MgSe in F-43m, temperature: 300, grain: 20; Boltzmann equation in PET-MAD, on a structure that the potential relaxed and DFT didn't; mean lattice thermal conductivity at 300 K by the Boltzmann equation in a learned potential 24.72 W/(m K); lattice thermal conductivity in its best direction at 300 K by the Boltzmann equation in a learned potential 24.72 W/(m K); lattice thermal conductivity in its worst direction at 300 K by the Boltzmann equation in a learned potential 24.72 W/(m K); ratio of the best direction's lattice thermal conductivity to the worst's at 300 K by the Boltzmann equation in a learned potential 1.00; mean lattice thermal conductivity with one isotope of each element at 300 K by the Boltzmann equation in a learned potential 27.56 W/(m K); mean width of the phonons, as a share of their frequency, at 300 K by the Boltzmann equation in a learned potential 0.67 %
HfVO4 in C2/m; hybrid DFT (HSE06) (remark: without scattering by spins); lattice thermal conductivity along a at 300 K by the Boltzmann equation in HSE06 7.09 W/(m K); lattice thermal conductivity along b at 300 K by the Boltzmann equation in HSE06 9.70 W/(m K); lattice thermal conductivity along c at 300 K by the Boltzmann equation in HSE06 5.41 W/(m K); mean lattice thermal conductivity with one isotope of each element at 300 K by the Boltzmann equation in HSE06 7.32 W/(m K); lattice thermal conductivity in its best direction at 300 K by the Boltzmann equation in HSE06 9.70 W/(m K)
Y4PdCd in F-43m; DFT (r2SCAN); bulk modulus 59 GPa
antiperovskite Mg3AsN; DFT (r2SCAN); shear modulus 80 GPa; Young's modulus 188 GPa